Computed values

| formula | system | theory | remark | end-of-run kinetic energy of the non-escaping atoms at t = 702 fs [eV] | potential energy change at the end of the simulation (702 fs) [eV] | final energy loss to the surrounding solid through damping after 702 fs [eV] |
|---|---|---|---|---|---|---|
| Si(100)-2×1 fully covered by F-Si-Si-F dimers | one impact of a neutral 25 eV Xe atom, incident along the surface normal, on a trajectory passing 1.31 Å from the Si atom 2.5 Å below the top and 0.63 Å from the Si atom 3.9 Å below the top, substrate at 0 K | r²SCAN molecular dynamics | one trajectory, not a mean | 2.68 | 14.48 | 8.02 |